Simulation summary

Formula & Symmetry & Case & Method & Remark & Result \\
\hline
Cu₆PtZn & No. 123 & - & optB88-vdW & - & N(E) within ~0.2 eV of E_F 0.285 states/eV per atom \\
Co₃HfIn₃Zn₃Zr₂ & No. 44 & (001) plane strained biaxially by +1.5% & PET-MAD-S 1.6 (machine-learned potential) & - & softest optical mode frequency at q = 0 (negative if unstable) 44.63 1/cm \\
Hf₃O₈Pb & No. 71 & - & TASK & - & calculated bandgap 2.39 eV \\
C₂SbSiZr₄ & No. 187 & - & GGA-PBEsol & without LO-TO splitting & highest optical phonon frequency at Γ 557 1/cm \\
AgCaGaSSe₂ & No. 1 & - & PET-OMat-S (machine-learned potential) & - & ΔH_f -0.94 eV/atom \\
AuPtRhSc & No. 47 & - & GGA-PBEsol & - & electrical resistivity at 300 K 22.3 micro-ohm cm \\
Cu₂MgO₅Zn₂ & No. 160 & - & GGA-PBEsol & without LO-TO splitting & highest optical phonon frequency at Γ 572 1/cm \\
CdN₂Si & No. 122 & - & HISS & without LO-TO splitting & highest optical phonon frequency at Γ 957 1/cm \\
AsCuN₂ & No. 122 & - & r2SCAN meta-GGA & without LO-TO splitting & highest optical phonon frequency at Γ 762 1/cm \\
ordered Sr₀.₂₅Ca₀.₇₅S & No. 166 & - & DFT-LDA & without LO-TO splitting & highest optical phonon frequency at Γ 335 1/cm \\
YCu2In & Fm-3m & on the lattice of HfCu2In & r2SCAN meta-GGA & - & λ_e-ph 0.240; electronic mean free path ℓ at 300 K 13.30 nm \\
Bi₃BrO₄ & No. 123 & - & HSE06 hybrid DFT & - & calculated direct gap E_g,dir 2.633 eV \\